Computed values

Ca<sub>3</sub>SnSe<sub>4</sub> (space group Pm-3m, No. 221) was studied in DFT (PBEsol) (remark: doubtful: the cell and its end members may not have kept one structure), where its enthalpy of mixing ΔH<sub>mix</sub> from the Fm-3m end members SnSe and CaSe equals 15.73 meV atom⁻¹.